compound; symmetry; case; method; minimum swap energy ΔE_swap over pairs of unlike atoms [eV]
Co2TaAl; Fm-3m; elements: metals; DFT-r2SCAN; 1.81